{"formula": "pre-reaction complex of the gas-phase insertion Al(CH3)2Cl + SiH2 → Al(SiH2CH3)(CH3)Cl", "case": "in the singlet electronic state", "xc": "ωB97M-V//ωB97X-D3(BJ)", "remark": "not checked against measurements", "enthalpy at 298 K relative to the separated reactants [kJ/mol]": -117.1}